Calculated properties

K2MnAuBr6 in #87 by r²SCAN+U+rVV10 → VB effective density of states at 300 K 3.8e+19 cm⁻³, splitting between the top valence band and the next same-spin band 0.93 eV, ΔE to VB top of opposite spin 0.16 eV
Ba5Ir2O10 in #20 by DFT-r2SCAN → electron density-of-states effective mass 7.7 m_e, effective density of states in the conduction band at 300 K 5.3e+20 cm⁻³, spacing of the two lowest conduction bands in the spin channel of the CBM 0.00 eV, effective mass (holes) 15 m_e, hole density-of-states effective mass 13 m_e, VB effective density of states at 300 K 1.1e+21 cm⁻³
rhodonite (manganese(II) metasilicate) by r²SCAN+U → incompressibility 102 GPa; vs observed: MnSiO3 (clinopyroxene P21/c): bulk modulus 102 GPa
La6Rh2Sn in #12, 119Sn Mössbauer spectrum by DFT-r2SCAN → Sn Mössbauer isomer shift with respect to CaSnO3 or SnO2 1.93 mm/s, Sn quadrupole splitting 0.36 mm/s, main component Vzz of the EFG tensor at Sn -4.22 ×10²¹ V/m², tin electric field gradient (EFG) asymmetry parameter 0.49
PbCu2O2 in #15 by DFT-r2SCAN → effective mass of electrons 0.43 m_e
Remeika phase Y3Co4Ge13 by DFT-r2SCAN → average Bader volume of Y 14.4 Å³, average Bader volume of Co 13.0 Å³, average Bader volume of Ge 18.3 Å³
Y8Ge3Te5 in #166 by r²SCAN+rVV10 → reflectivity (450 nm) 31 %, reflectivity (550 nm) 34 %, reflectivity (633 nm) 38 %, reflectivity (650 nm) 38 %
C8H12N8O5 in #2 by DFT-HSE06 → calculated band gap Eg 4.25 eV
Y5SiTe5 in #12 by r²SCAN+rVV10 → width of the hyperbolic region 0.04 eV, mean imaginary dielectric constant ε₂ due to interband transitions at wavelengths of 800 to 2500 nm 2.4
Nb2Mn3Co in R-3m by DFT-r2SCAN → formation enthalpy -0.05 eV atom⁻¹
Gd4Sb3 in #220 by r²SCAN+rVV10 → average QTAIM charge of Gd 1.33 e, average QTAIM charge of Sb -1.77 e
ThSiTe in #139 by r²SCAN+rVV10 → unscreened intraband plasma energy 3.18 eV, lowest unscreened intraband plasma energy over electric-field directions 1.66 eV, energy of the lowest-lying plasmon 1.18 eV, transparency bandwidth above the plasmon resonance 0.00 eV, αs (opaque sample) 55 %, visible transmittance T_vis at a film thickness of 10 nm 34 %